Simulation summary

According to DFT (r2SCAN), Mn2GaSi (space group P4/mmm) (on the lattice of Mn2AlSi) (remark: doubtful: the cells may be in different spin or electronic states, so their differences needn't come from the stated change) has a highest spin magnetic moment among all atomic sites of 2.335 μ_B.
According to HISS, MgCuZn3O5 (space group Imm2) has a highest spin magnetic moment among all atomic sites of 0.842 μ_B.
According to r2SCAN+D3(BJ)-ATM, Ba2RuInO6 (space group Fm-3m) (+1% biaxial strain in the (111) plane) (remark: not the ground state) has a highest spin magnetic moment among all atomic sites of 1.762 μ_B, an E_strain of 2.506 meV per atom and an average in-plane stress (tensile positive) of 2.879 GPa.
According to DFT-LDA, CdMn2TiO6 (space group R3) has a highest spin magnetic moment among all atomic sites of 4.582 μ_B.
At the PBEsol+U level, Cu2CoCrO4 (space group C2/m) (+2.4% biaxial strain in the (001) plane) shows a highest spin magnetic moment among all atomic sites of 2.980 μ_B.
According to r2SCAN+rVV10, Sr2MnI6 (space group P-31m) has a highest spin magnetic moment among all atomic sites of 4.667 μ_B.
At the PBEsol+D3(BJ) level, CuCl3 (space group C2/m) (-2.4% uniaxial strain along [001]) shows a highest spin magnetic moment among all atomic sites of 0.001 μ_B.
At the DFT (r2SCAN) level, AcCuTeO6 (space group P312) (+1.2% shear strain between [11-20] and [0001]) shows a highest spin magnetic moment among all atomic sites of 1.030 μ_B, an E_strain of 0.368 meV per atom and a stress in shear of 0.711 GPa.
According to vdW-DF-cx, CaMgVI6 (space group P312) has a highest spin magnetic moment among all atomic sites of 2.792 μ_B.
According to DFT (PBEsol), Mg3Mn3Se4Te2 (space group P3m1) (+3% biaxial strain in the (0001) plane, other dimensions held) (remark: not the ground state) has a highest spin magnetic moment among all atomic sites of 4.416 μ_B, an E_strain of 14.55 meV per atom and an average in-plane stress (tensile positive) of 2.724 GPa.
According to DFT (PBEsol), NiZnF4 (space group I-4) has a highest spin magnetic moment among all atomic sites of 1.623 μ_B.
At the hybrid DFT (HSE06) level, MnGe2SeTe2 (space group P3m1) (remark: not the ground state) shows a highest spin magnetic moment among all atomic sites of 4.591 μ_B.